Computed values

| Formula | Symmetry | Functional | Result |
|---|---|---|---|
| RbBiF6 | R-3 | r2SCAN+rVV10 | largest principal effective mass of holes 29.36 m_0; VB1–VB2 splitting at the VBM 0.09 eV; minimum interband spacing to the next-higher band over near-edge electron states 5.00 eV; closest approach in energy of the top valence band to the next lower band around the VBM 0.00 eV |
| Bi(IO3)2Cl | C2 | r²SCAN | largest principal effective mass of holes 1.81 m_0; VB1–VB2 splitting at the VBM 0.56 eV; minimum interband spacing to the next-higher band over near-edge electron states 0.33 eV; closest approach in energy of the top valence band to the next lower band around the VBM 0.42 eV |
| NaGe2N3 | Cmc21 | r²SCAN | largest principal effective mass of holes 6.06 m_0; m*_DOS,h 8.09 m_0; VB1–VB2 splitting at the VBM 0.05 eV; closest approach in energy of the top valence band to the next lower band around the VBM 0.00 eV |
| Na2PbF6 | P-31m | r2SCAN+rVV10 | largest principal effective mass of holes 23.16 m_0; VB1–VB2 splitting at the VBM 0.17 eV; minimum interband spacing to the next-higher band over near-edge electron states 5.00 eV; closest approach in energy of the top valence band to the next lower band around the VBM 0.00 eV |
| SrCd2Br6 | R-3 | r²SCAN | largest principal effective mass of holes 5.19 m_0; VB1–VB2 splitting at the VBM 0.12 eV; minimum interband spacing to the next-higher band over near-edge electron states 1.15 eV; closest approach in energy of the top valence band to the next lower band around the VBM 0.00 eV; abs(Ec↑ − Ec↓) 0.00 eV; energy separation between the VBM and the opposite-spin valence band edge 0.00 eV |
| calcite-type InBO3 | - | r²SCAN | largest principal effective mass of holes 4.06 m_0; VB1–VB2 splitting at the VBM 0.52 eV; minimum interband spacing to the next-higher band over near-edge electron states 3.41 eV; closest approach in energy of the top valence band to the next lower band around the VBM 0.19 eV |
| YInF6 | P-6 | r2SCAN+rVV10 | largest principal effective mass of holes 11.43 m_0; VB1–VB2 splitting at the VBM 0.26 eV; minimum interband spacing to the next-higher band over near-edge electron states 3.69 eV; closest approach in energy of the top valence band to the next lower band around the VBM 0.05 eV; abs(Ec↑ − Ec↓) 0.00 eV; energy separation between the VBM and the opposite-spin valence band edge 0.00 eV |
| monoclinic Ga2O3 | - | r2SCAN+rVV10 | largest principal effective mass of holes 5.95 m_0; VB1–VB2 splitting at the VBM 0.52 eV; minimum interband spacing to the next-higher band over near-edge electron states 3.25 eV; closest approach in energy of the top valence band to the next lower band around the VBM 0.18 eV |
| InAsO4 | I41/a | r2SCAN+rVV10 | largest principal effective mass of holes 13.26 m_0; VB1–VB2 splitting at the VBM 0.45 eV; minimum interband spacing to the next-higher band over near-edge electron states 4.03 eV; closest approach in energy of the top valence band to the next lower band around the VBM 0.00 eV |
| delafossite AgScO2 | R-3m | r2SCAN+rVV10 | largest principal effective mass of holes 1.27 m_0; VB1–VB2 splitting at the VBM 1.13 eV; minimum interband spacing to the next-higher band over near-edge electron states 2.05 eV; closest approach in energy of the top valence band to the next lower band around the VBM 1.03 eV; abs(Ec↑ − Ec↓) 0.00 eV; energy separation between the VBM and the opposite-spin valence band edge 0.00 eV |
| HfSnO4 | Pmn2_1 | r2SCAN+rVV10 | largest principal effective mass of holes 2.04 m_0; VB1–VB2 splitting at the VBM 0.58 eV; minimum interband spacing to the next-higher band over near-edge electron states 1.40 eV; closest approach in energy of the top valence band to the next lower band around the VBM 0.32 eV |
| InGaO2Cl2 | P2/c | r2SCAN+rVV10 | largest principal effective mass of holes 13.47 m_0; VB1–VB2 splitting at the VBM 0.00 eV; minimum interband spacing to the next-higher band over near-edge electron states 1.97 eV; closest approach in energy of the top valence band to the next lower band around the VBM 0.00 eV |